orthorhombic Ag1 Ga1 S1 Se1 (I2_12_12_1)
functional: DFT (r2SCAN)
remark: doubtful
isotropic average of the lattice thermal conductivity tensor at 300 K: 0.760 W/m·K
isotopically pure lattice thermal conductivity κ_pure at 300 K, averaged over x, y and z: 0.764 W/m·K

trigonal Al2 Ga1 P3 (P3m1), -2.4% (0001) biaxial strain
functional: PET-MAD-S 1.6+D3(BJ) (machine-learned potential)
isotropic average of the lattice thermal conductivity tensor at 300 K: 57.67 W/m·K
lattice thermal conductivity perpendicular to the c axis at 300 K: 64.84 W/m·K
lattice contribution to the c-axis thermal conductivity at 300 K: 43.34 W/m·K
isotopically pure lattice thermal conductivity κ_pure at 300 K, averaged over x, y and z: 59.38 W/m·K

CdHgS2 (P3m1), 1 + 1 superlattice
functional: DFT (r2SCAN)
isotropic average of the lattice thermal conductivity tensor at 300 K: 2.124 W/m·K
lattice thermal conductivity perpendicular to the c axis at 300 K: 2.400 W/m·K
isotopically pure lattice thermal conductivity κ_pure at 300 K, averaged over x, y and z: 2.150 W/m·K

tetragonal As1 B4 Sb3 (I-42m)
functional: PET-OMAD-S (machine-learned potential)
isotropic average of the lattice thermal conductivity tensor at 300 K: 108.5 W/m·K
lattice thermal conductivity perpendicular to the c axis at 300 K: 113.0 W/m·K
lattice contribution to the c-axis thermal conductivity at 300 K: 99.56 W/m·K
isotopically pure lattice thermal conductivity κ_pure at 300 K, averaged over x, y and z: 125.3 W/m·K

trigonal Al1 B5 N6 (P3m1), +0.75% (0001) biaxial strain
functional: PET-OMAD-S (machine-learned potential)
isotropic average of the lattice thermal conductivity tensor at 300 K: 171.2 W/m·K
lattice thermal conductivity perpendicular to the c axis at 300 K: 221.7 W/m·K
lattice contribution to the c-axis thermal conductivity at 300 K: 70.07 W/m·K
isotopically pure lattice thermal conductivity κ_pure at 300 K, averaged over x, y and z: 207.4 W/m·K

8H-SiC
functional: PET-OMat-S (machine-learned potential)
isotropic average of the lattice thermal conductivity tensor at 300 K: 312.3 W/m·K
lattice thermal conductivity perpendicular to the c axis at 300 K: 356.8 W/m·K
lattice contribution to the c-axis thermal conductivity at 300 K: 223.4 W/m·K
isotopically pure lattice thermal conductivity κ_pure at 300 K, averaged over x, y and z: 350.3 W/m·K
experiment: SiC (4H, P63mc): thermal conductivity 345 W/(m K) (single crystal, along c, 300 K, semi-insulating); SiC (phase not stated): thermal conductivity 4.9 W/(cm K) (substrate); SiC (α, P63mc): thermal conductivity 490 W/(m K) (in the basal plane)

1T-ZrS2 (P-3m1)
functional: r2SCAN+D3(BJ)
isotropic average of the lattice thermal conductivity tensor at 300 K: 13.41 W/m·K
lattice thermal conductivity perpendicular to the c axis at 300 K: 18.20 W/m·K
lattice contribution to the c-axis thermal conductivity at 300 K: 3.826 W/m·K
isotopically pure lattice thermal conductivity κ_pure at 300 K, averaged over x, y and z: 13.63 W/m·K
experiment: thermal conductivity 2.22 W/(m K)

trigonal Li1 Sc1 Se2 (P-3m1)
functional: DFT (r2SCAN)
isotropic average of the lattice thermal conductivity tensor at 300 K: 3.380 W/m·K
lattice thermal conductivity perpendicular to the c axis at 300 K: 4.253 W/m·K
lattice contribution to the c-axis thermal conductivity at 300 K: 1.632 W/m·K
isotopically pure lattice thermal conductivity κ_pure at 300 K, averaged over x, y and z: 3.433 W/m·K

trigonal ordered In0.125Al0.875N (P3m1)
functional: PET-OMAD-S (machine-learned potential)
isotropic average of the lattice thermal conductivity tensor at 300 K: 97.33 W/m·K
lattice thermal conductivity perpendicular to the c axis at 300 K: 133.0 W/m·K
lattice contribution to the c-axis thermal conductivity at 300 K: 26.03 W/m·K
isotopically pure lattice thermal conductivity κ_pure at 300 K, averaged over x, y and z: 97.58 W/m·K

ZB InP, -1.5% (110) biaxial strain
functional: PET-MAD-S 1.6 (machine-learned potential)
isotropic average of the lattice thermal conductivity tensor at 300 K: 71.01 W/m·K
isotopically pure lattice thermal conductivity κ_pure at 300 K, averaged over x, y and z: 71.78 W/m·K
experiment: unstrained InP (cubic, F-43m): thermal conductivity 68 W/(m K) (300 K)